When Ti2WHf2N5 (#44) is calculated with PBE, the ΔEf is -1.31 eV/atom.
We ran LDA on AuPb2Sn2 (Ccc2) (remark: doubtful: it includes the strain energy of another functional's geometry) and found that its ΔEf is -0.06 eV/atom.
When CaMg2AsBi (#156) is calculated with PBEsol (remark: without LO-TO splitting), the highest-frequency Γ mode without LO–TO splitting is 259 cm^-1.
When MoVCl6 (#162) is calculated with r2SCAN, the magnetic moment is 0.62 μB per atom.